{"compound": "TiN (titanium mononitride)", "space_group": "Fm-3m, #225", "system": "open step edge running parallel to [11-2] on Ti-terminated (111) terraces, unreconstructed single-layer step on vicinal (243), 8.9 Å terraces, second-lowest-energy edge termination (PBEsol, mid-range μ), least-coordinated atom Ti with CN 2, stoichiometric, Ti site with 5 neighbours within 2.53 Å", "method": "PBEsol", "outward displacement from the bulk site (normal to the vicinal surface) [Å]": -0.04, "mean change in its bond lengths from the bulk [%]": -0.5, "centre of its occupied d states (relative to the Fermi level) [eV]": -3.19}
{"compound": "ZnS", "space_group": "P63mc", "system": "(10-10) surface, wurtzite structure, 19.8 Å slab, relaxed in the 1×1 cell, cut between atomic planes 2.20 Å apart, with Zn and S outermost on both sides, for the Zn atom 0.65 Å below the outermost atom", "method": "r2SCAN", "outward displacement from the bulk site [Å]": -0.52, "lateral displacement from the bulk site [Å]": 0.34, "Bader charge [e]": 0.90, "shortest Zn-S distance [Å]": 2.201}
{"compound": "Co (cobalt)", "space_group": "Fm-3m, #225", "system": "[010]-oriented step edge on the (100) face, stepped (501) face without reconstruction, monolayer steps, 8.7 Å terrace width, mean of the 8-coordinate Co atoms counting bonds up to 2.94 Å", "method": "PBEsol", "outward displacement from the bulk site (normal to the vicinal surface) [Å]": -0.05, "mean change in its bond lengths from the bulk [%]": -1.1, "centre of its occupied d states (relative to the Fermi level) [eV]": -2.06, "atomic magnetic moment [μB]": 1.80}
{"compound": "IrO2", "space_group": "P42/mnm", "system": "(101) surface, rutile-type structure, 15.5 Å slab, relaxed in the 1×1 cell, cut between atomic planes 0.99 Å apart, with O outermost on both sides, for the O atom 1.52 Å below the outermost atom", "method": "r2SCAN", "outward displacement from the bulk site [Å]": 0.02, "lateral displacement from the bulk site [Å]": 0.05, "Bader charge [e]": -0.94, "shortest O-Ir distance [Å]": 1.988}
{"compound": "ZrB2 (zirconium diboride)", "space_group": "P6/mmm, #191", "system": "(10-11) surface plane, AlB2-type structure, 17.4 Å slab, relaxed in the 1×1 cell, cut between atomic planes 1.45 Å apart, with B outermost on both sides, for the outermost B atom", "method": "r2SCAN", "outward displacement from the bulk site [Å]": -0.14, "lateral displacement from the bulk site [Å]": 0.12, "Bader charge [e]": -0.93, "shortest B-B distance [Å]": 1.772}
{"compound": "RuAl (ruthenium aluminide)", "space_group": "Pm-3m, #221", "system": "(3 1 1) surface plane, topmost Ru atom on the Ru-terminated side of a relaxed 16.2 Å thick (1×1) slab, other side Al-terminated, cleaved between planes 0.45 Å apart", "method": "r2SCAN", "remark": "r2SCAN probably overstates the clean faces' magnetism", "outward displacement from the bulk site [Å]": -0.26, "lateral displacement from the bulk site [Å]": 0.63, "Bader charge [e]": -0.71, "shortest Ru-Al distance [Å]": 2.335, "atomic magnetic moment [μB]": 0.02}
{"compound": "Al3Ni2(10-10) surface", "space_group": "P-3m1, #164", "system": "D513 structure, 17.3 Å slab, relaxed in the 1×1 cell, cut between atomic planes 1.16 Å apart, with Al outermost on one side and Ni and Al on the other, on the side cut with Ni and Al outermost, for the outermost Ni atom", "method": "r2SCAN", "outward displacement from the bulk site [Å]": -0.15, "lateral displacement from the bulk site [Å]": 0.02, "Bader charge [e]": -1.94, "shortest Ni-Al distance [Å]": 2.3}